DFT results

harmonic transition-state theory on r2SCAN+rVV10//rev-vdW-DF2 run on CH2C_ads → CH2_ads + C_ads on TiSi2(131) (C54 structure, Si/Ti termination, a < b < c) (remark: the same calculation in rev-vdW-DF2 missed its lab check on barriers; the surface itself rearranges) finished: log10 of the backward rate constant in site⁻¹ s⁻¹ at 300 °C and unit coverages = 0.5